Task: estimate the ωB97M-V//r²SCAN+rVV10 result for the reaction O-HfCl3* + N2H4 → O-HfCl2(NHNH2)* + HCl (co-reactant's ligand exchange; following O-H* + HfCl4 → O-HfCl3* + HCl; the grafted Hf is bonded to one O and one OH of the surface) on silanol-terminated SiO2(101) in the α-cristobalite structure, αOH = 4.9 OH/nm² (single silanols only) (surface supercell of 1.63 nm²) (remark: r2SCAN+rVV10 missed its lab check on barriers; the saddle may be that of another motion).
Answer: surface reaction barrier from the adsorbed reactant, E_act 1.75 eV, transition state energy with respect to the isolated reactants 0.37 eV, reverse reaction barrier relative to the adsorbed product state 0.06 eV and max(Ej − Ei) over all states i and later states j of the reaction path, including the desorbed state 1.98 eV